Calculations on gaseous Rh(NH3) (name: amminerhodium) with binary-encounter-Bethe (BEB) theory on Hartree-Fock orbitals with an ωB97M-V threshold (remark: not checked against measurements) yield a 8 eV total electron ionisation (EI) cross-section of 0.627 Å², a 15 eV total electron ionisation (EI) cross-section of 4.35 Å², a 20 eV total electron ionisation (EI) cross-section of 6.40 Å² and a 30 eV total electron ionisation (EI) cross-section of 9.07 Å².
With DFT-r2SCAN, we obtain for an O atom (bonded to 1 In and 2 Ga; 3.98 Å from the defect) at an O vacancy (charge 0; the missing O was bonded to 2 In and 2 Ga; nearest metals Ga at 1.6 Å, In at 2.0 Å, In at 2.2 Å, Ga at 2.2 Å and Zn at 3.5 Å) in amorphous oxide with a metal composition of In:Ga:Zn = 2:3:1 (remark: not checked against measurements; a learned potential made the glass; with the core hole its sign may differ) an initial-state contribution to the O 1s binding energy shift from the average over O atoms in the defect-free film of -0.01 eV and an initial-state contribution to the O 1s binding energy shift, referenced to the same atom with no defect present of -0.07 eV.
With HISS, we obtain for an O vacancy next to 2 substitutional La on 2 Hf sites near the amorphous SiO$_{2}$/monoclinic HfO$_{2}$(001) interface (0.2 Å from interface 1, on the monoclinic HfO$_{2}$ side) (remark: one site in one model; a metastable level in HSE06; the defect moves or rebonds away from this site; the same calculation in HSE06 missed its lab check) a (0/-1) charge transition level above the VBM of monoclinic HfO$_{2}$ of 6.50 eV.
Calculations on an O–S defect pair ($\mathrm{O_{N}}$–$\mathrm{S_{N}}$) in cubic BN (charge +1, spin 1/2, about Cs symmetry, nucleus: S with 4 B at 1.70 to 1.79 Å, part of the defect, 1.7 Å from the atom with the most spin) with r²SCAN on HSE06 geometries (remark: this charge is never the stable one; the isotropic part lacks core polarization) yield an A$_{iso}$(³³S) of -15.4 MHz and a b(³³S) [A∥ = a + 2b] of -0.98 MHz.